Calculated properties

* Sc2OS2 [P4/nmm]: r²SCAN+D3(BJ) electronic density of states near the Fermi level (within about 0.2 eV) 0.141 states/eV per atom, arithmetic mean of the Voigt and Reuss shear moduli 34.34 GPa, polycrystalline Young's modulus (Hill) 92.26 GPa, elastic stiffness c11 198.0 GPa, elastic stiffness c12 66.00 GPa, elastic stiffness c13 50.39 GPa
* PdPtNiTe6 [P312]: DFT (r2SCAN) electronic density of states near the Fermi level (within about 0.2 eV) 0.429 states/eV per atom
* Mo2RhPt [Cmmm]: TM electronic density of states near the Fermi level (within about 0.2 eV) 0.719 states/eV per atom, average Fermi velocity 4.666 10⁵ m/s
* SrCuSb2 [P4/nmm]: hybrid DFT (HSE06) electronic density of states near the Fermi level (within about 0.2 eV) 0.358 states/eV per atom
* CaSc2In4 [I4/mmm]: DFT (r2SCAN) electronic density of states near the Fermi level (within about 0.2 eV) 0.742 states/eV per atom, arithmetic mean of the Voigt and Reuss shear moduli 33.22 GPa, polycrystalline Young's modulus (Hill) 83.84 GPa, elastic stiffness c11 105.1 GPa, elastic stiffness c12 45.27 GPa, elastic stiffness c13 36.55 GPa
* ZrMnSb [P4/nmm]: r²SCAN+rVV10 electronic density of states near the Fermi level (within about 0.2 eV) 0.564 states/eV per atom
* MoRhCo6 [P4/mmm]: DFT-LDA electronic density of states near the Fermi level (within about 0.2 eV) 1.574 states/eV per atom, spin polarization P close to the Fermi level 8.93 %, maximum local spin moment 1.029 Bohr magnetons
* Ti2Sn [P6_3/mmc], -1.2% isotropic strain within the (10-10) plane: DFT-LDA electronic density of states near the Fermi level (within about 0.2 eV) 0.559 states/eV per atom, strain energy 3.863 meV/atom, average of the two in-plane principal stresses (tension taken as positive) -3.033 GPa
* TaCuSi [P6_3/mmc]: hybrid DFT (HSE06) electronic density of states near the Fermi level (within about 0.2 eV) 0.218 states/eV per atom, arithmetic mean of the Voigt and Reuss shear moduli 102.2 GPa, polycrystalline Young's modulus (Hill) 262.1 GPa, elastic stiffness c11 343.9 GPa, elastic stiffness c12 151.5 GPa, elastic stiffness c13 146.3 GPa
* Mg2Sc6N [Fm-3m]: hybrid DFT (HSE06) electronic density of states near the Fermi level (within about 0.2 eV) 0.544 states/eV per atom, arithmetic mean of the Voigt and Reuss shear moduli 49.69 GPa, polycrystalline Young's modulus (Hill) 118.8 GPa, elastic stiffness c11 107.7 GPa, elastic stiffness c12 43.56 GPa, elastic stiffness c44 66.67 GPa
* NbVPt6 [P4/mmm]: r²SCAN+SOC electronic density of states near the Fermi level (within about 0.2 eV) 0.578 states/eV per atom, maximum local spin moment 1.965 Bohr magnetons, largest single-atom μ_orb (magnitude) 0.041 Bohr magnetons
* VGe2 [P6222]: WC electronic density of states near the Fermi level (within about 0.2 eV) 0.636 states/eV per atom
* In2Al3N3P2 [R3m], with the lattice vectors of Ga2Al3N3P2: MS0 electronic density of states near the Fermi level (within about 0.2 eV) 0.072 states/eV per atom
* HfTe [P-6m2]: OFR2 electronic density of states near the Fermi level (within about 0.2 eV) 0.121 states/eV per atom
* Nb5Se4 [I4/m]: DFT (PBEsol) electronic density of states near the Fermi level (within about 0.2 eV) 0.535 states/eV per atom, arithmetic mean of the Voigt and Reuss shear moduli 59.81 GPa, polycrystalline Young's modulus (Hill) 155.2 GPa, elastic stiffness c11 183.5 GPa, elastic stiffness c12 113.6 GPa, elastic stiffness c13 82.48 GPa
* Ag2In2SnSb [R3m]: DFT-LDA electronic density of states near the Fermi level (within about 0.2 eV) 0.362 states/eV per atom
* InMgSb [R3m], -2.4% isotropic strain within the (0001) plane: DFT (r2SCAN) electronic density of states near the Fermi level (within about 0.2 eV) 0.307 states/eV per atom, strain energy 6.331 meV/atom, average of the two in-plane principal stresses (tension taken as positive) -1.557 GPa
* NiRuF6 [P312]: DFT (PBEsol) electronic density of states near the Fermi level (within about 0.2 eV) 0.609 states/eV per atom, spin polarization P close to the Fermi level -99.90 %, maximum local spin moment 1.688 Bohr magnetons
* ordered In0.5Ga0.5As0.25Sb0.75 [R-3m], uniaxially strained by -2.25% along [0001]: AM05 (remark: doubtful) electronic density of states near the Fermi level (within about 0.2 eV) 0.598 states/eV per atom
* Cr3Ge [P6_3/mmc]: DFT (PBEsol) electronic density of states near the Fermi level (within about 0.2 eV) 0.940 states/eV per atom
* Hf2BiN [R3m]: AM05 electronic density of states near the Fermi level (within about 0.2 eV) 0.459 states/eV per atom, average Fermi velocity 5.455 10⁵ m/s
* Ti3GaC [Pm-3m], -3% biaxial strain in the (001) plane: DFT (PBEsol) electronic density of states near the Fermi level (within about 0.2 eV) 0.630 states/eV per atom, strain energy 34.09 meV/atom, average of the two in-plane principal stresses (tension taken as positive) -13.86 GPa
* Ti3S4Te2 [P3m1]: r²SCAN+D3(BJ) electronic density of states near the Fermi level (within about 0.2 eV) 0.358 states/eV per atom
* Ta2AlSe2 [R-3m]: r²SCAN+D3(BJ) electronic density of states near the Fermi level (within about 0.2 eV) 0.443 states/eV per atom